DFT results

According to r2SCAN+D3(BJ), Sn4HfSe10 [P-3m1] ((0001) in-plane biaxial strain of -0.5%) has a volume per atom of 26 Å3/atom.

According to GGA-PBEsol, BeCd6S3Te4 [R3m] (under 8 GPa) has a volume per atom of 25 Å3/atom.

According to r2SCAN+D3(BJ), MoW3S8 [Imm2] ((010) in-plane biaxial strain of -1%) has a volume per atom of 18 Å3/atom.

According to HISS, CaIrGeSn [Cmc2_1] (under 2 GPa) has a volume per atom of 20 Å3/atom.

According to r2SCAN+D3(BJ), Hf2ZrNbS8 [P3m1] has a volume per atom of 22 Å3/atom.

According to GGA-PBEsol, Sc5Pt4Li [P4/mmm] has a volume per atom of 18 Å3/atom.

According to r²SCAN, TcCaBa2O6 [I4/m] has a volume per atom of 15 Å3/atom.

At the LDA level, CdVBr4 [C2/m] (parallel spin configuration) shows a volume per atom of 25 Å3/atom.